DFT results

Task: estimate the r2SCAN ΔSCF result for As on N's site next to Zn on Ga's site in wurtzite GaN in P63mc (charge -1, atom: Ga with 3 N at 1.94 to 1.95 Å and 1 As at 2.24 Å, 2.2 Å from the defect) (remark: such values missed their lab check, which had only other elements).
Answer: Ga 2p core-level shift (CLS) referenced to the ideal bulk crystal -0.59 eV, initial-state component of the gallium 2p XPS chemical shift, referenced to the defect-free host -0.33 eV and core-hole screening component of the gallium 2p XPS chemical shift vs. the defect-free crystal -0.26 eV

Q: What does LAK ΔSCF on r2SCAN geometries give for a Ga atom (neighbours O at 1.83, 1.85, 1.88 and 2.00 Å; nearest metal Zn at 3.10 Å; 2.0 Å from the defect) at an O vacancy (charge +2; the missing O was bonded to 1 Ga and 3 Zn; nearest metals Ga at 2.0 Å, Zn at 2.1 Å, Zn at 2.7 Å, Zn at 2.8 Å and Ga at 3.4 Å) in amorphous oxide with a metal composition of In:Ga:Zn = 1:3:6 (remark: not checked against measurements; a learned potential made the glass; without the cell's charged background, about 0.2 eV higher per unit of positive charge)?
A: The XPS chemical shift ΔEb of the Ga 2p level relative to its mean in the defect-free film is 0.65 eV.

Q: What does PBEsol ΔSCF on r2SCAN geometries give for a H–vacancy defect pair (Hᵢ–V_Sb) in zincblende gallium antimonide in F-43m (charge 0, atom: Ga with 1 H at 1.57 Å and 3 Sb at 2.64 to 2.66 Å, 1.6 Å from the defect) (remark: such values missed their lab check, which had only other elements; one k-point can split like atoms by about 0.3 eV; less sure, as charge may have moved towards the hole)?
A: The Ga 2p core-level shift (CLS) referenced to the ideal bulk crystal is -0.28 eV.

Task: estimate the LAK ΔSCF on r2SCAN geometries result for a Ga atom (neighbours O at 1.85, 1.87, 2.15 and 2.16 Å; H at 1.58 Å; nearest metal In at 3.29 Å; 1.58 Å from the defect) at an O vacancy holding two H (charge +2; as one H on metal and a hydroxyl; the missing O was bonded to 2 In and 2 Ga; nearest metals Ga at 1.9 Å, Ga at 2.4 Å, In at 2.5 Å, In at 3.0 Å and In at 3.4 Å) in amorphous In-Ga-Zn oxide (In:Ga:Zn = 2:3:1) (remark: not checked against measurements; a learned potential made the glass; without the cell's charged background, about 0.2 eV higher per unit of positive charge).
Answer: XPS chemical shift ΔEb of the Ga 2p level relative to its mean in the defect-free film 0.16 eV

Q: What does HSE06 ΔSCF on r2SCAN geometries give for a Ga atom (with a share of the trapped electrons; neighbours O at 1.87, 1.88 and 1.91 Å; nearest metal Ga at 2.43 Å; 2.99 Å from the defect) at interstitial H (charge -1; as a hydroxyl; nearest metals Ga at 2.4 Å, Ga at 2.5 Å, Ga at 2.8 Å, Ga at 3.0 Å and Ga at 3.2 Å) in amorphous Ga-Zn oxide (Ga:Zn = 5:1) (remark: not checked against measurements; a learned potential made the glass; metals trap two of the electrons; includes a lasting rearrangement of the glass; without the cell's charged background, about 0.2 eV higher per unit of positive charge)?
A: The XPS chemical shift ΔEb of the Ga 2p level relative to its mean in the defect-free film is -1.18 eV.

Q: What does LAK ΔSCF on r2SCAN geometries give for a Ga atom (with a share of the trapped electrons; neighbours O at 1.87, 1.95 and 2.01 Å; nearest metal Zn at 2.49 Å; 1.68 Å from the defect) at an O vacancy (charge 0; the missing O was bonded to 2 Ga and 1 Zn; nearest metals Zn at 1.6 Å, Ga at 1.7 Å, Ga at 2.4 Å, Ga at 3.1 Å and Ga at 3.2 Å) in gallium zinc oxide (amorphous, 2 Ga per 1 Zn) (remark: not checked against measurements; a learned potential made the glass)?
A: The XPS chemical shift ΔEb of the Ga 2p level relative to its mean in the defect-free film is -0.60 eV.

Task: estimate the HSE06 ΔSCF on r2SCAN geometries result for a Ga atom (neighbours O at 1.86, 1.90, 1.90, 1.91 and 2.05 Å; nearest metal Ga at 2.67 Å; 2.1 Å from the defect) at an O vacancy (charge +2; the missing O was bonded to 3 Ga; nearest metals Ga at 2.1 Å, Ga at 2.5 Å, Ga at 2.8 Å, Ga at 3.1 Å and Ga at 3.2 Å) in indium gallium oxide (amorphous, 1 In per 5 Ga) (remark: not checked against measurements; a learned potential made the glass; without the cell's charged background, about 0.2 eV higher per unit of positive charge).
Answer: XPS chemical shift ΔEb of the Ga 2p level relative to its mean in the defect-free film 0.00 eV

Q: What does HSE06 ΔSCF on r2SCAN geometries give for a Ga atom (with a share of the trapped electrons; neighbours O at 1.84, 1.89 and 1.93 Å; nearest metal Ga at 2.44 Å; 1.74 Å from the defect) at an O vacancy holding one H (charge -1; as H on metal; the missing O was bonded to 2 Ga and 1 Zn; nearest metals Ga at 1.5 Å, Ga at 1.7 Å, Zn at 2.1 Å, Zn at 3.2 Å and Zn at 3.4 Å) in amorphous oxide with a metal composition of In:Ga:Zn = 1:1:2 (remark: not checked against measurements; a learned potential made the glass; metals trap two of the electrons, and in HSE06 such forms are almost never as stable as charge +1; without the cell's charged background, about 0.2 eV higher per unit of positive charge)?
A: The XPS chemical shift ΔEb of the Ga 2p level relative to its mean in the defect-free film is -0.85 eV.

Task: estimate the LAK ΔSCF on r2SCAN geometries result for a Ga atom (with a share of the trapped electrons; neighbours O at 1.91, 1.93 and 1.94 Å; nearest metal Ga at 2.45 Å; 1.86 Å from the defect) at an O vacancy (charge 0; the missing O was bonded to 3 Ga; nearest metals Ga at 1.4 Å, Ga at 1.9 Å, Ga at 2.3 Å, In at 3.4 Å and Ga at 3.7 Å) in indium gallium oxide (amorphous, 1 In per 1 Ga) (remark: not checked against measurements; a learned potential made the glass).
Answer: XPS chemical shift ΔEb of the Ga 2p level relative to its mean in the defect-free film -0.48 eV

Q: What does r2SCAN ΔSCF give for a Ga atom (neighbours O at 1.82, 1.84 and 1.87 Å; H at 1.53 Å; nearest metal Ga at 3.05 Å; 1.53 Å from the defect) at an O vacancy holding one H (charge -1; as H on metal; the missing O was bonded to 3 Ga; nearest metals Ga at 1.9 Å, Ga at 1.9 Å, Ga at 2.0 Å, Ga at 2.6 Å and Ga at 3.2 Å) in Ga₂O₃ with an amorphous structure (remark: not checked against measurements; a learned potential made the glass; metals trap two of the electrons; without the cell's charged background, about 0.2 eV higher per unit of positive charge)?
A: The XPS chemical shift ΔEb of the Ga 2p level relative to its mean in the defect-free film is 0.02 eV.

Q: What does HSE06 ΔSCF give for a Ga atom (bonded to 3 N at 1.91 to 1.93 Å and 1 O at 2.03 Å; bonded to the added O; 1.0 Å into the GaN from the interface at the Ga face (0001) of GaN) at an N vacancy with added O (charge +1; 1.6 Å into the GaN from the interface at the Ga face (0001) of GaN) in a stack of coherently strained Al₀.₂₅Ga₀.₇₅N on GaN(0001) (remark: atoms' shifts narrowly missed their lab check; one small model of the interface; the alloy is an ordered stand-in)?
A: The Ga 2p BE shift vs. the same atom without the defect is 0.93 eV.

Task: estimate the LAK ΔSCF on r2SCAN geometries result for a Ga atom (with a share of the trapped electrons; neighbours O at 1.93, 2.03, 2.03 and 2.07 Å; nearest metal Ga at 2.60 Å; 1.21 Å from the defect) at an O vacancy with one H 3.7 Å away (charge -1; as H on metal; the missing O was bonded to 1 In, 1 Ga and 2 Zn; the metals nearest to the vacant site are Ga at 1.2 Å, Ga at 1.7 Å, Ga at 2.8 Å, Zn at 3.0 Å and In at 3.3 Å) in amorphous InGaZnO4 (cooled at 3 K/ps) (remark: not checked against measurements; a learned potential made the glass; it may ionize in a larger cell; metals trap two of the electrons, and in HSE06 such forms are almost never as stable as charge +1; without the cell's charged background, about 0.2 eV higher per unit of positive charge).
Answer: XPS chemical shift ΔEb of the Ga 2p level relative to its mean in the defect-free film -0.49 eV